Computed values

Within DFT-r2SCAN, the Cl_O defect in amorphous InGaZnO4 with a low mass density of 4.75 g cm⁻³ (O site, original bond lengths 1.83 Å (Ga), 2.00 Å (Zn), 2.06 Å (In)) (remark: a learned potential made the glass; not checked against measurements; one site in one model) is found to have a Fermi level, counted upwards from the conduction band minimum, at which the ion takes two electrons and parts into a neutral O vacancy and a distant ion (charge +1) of 0.24 eV.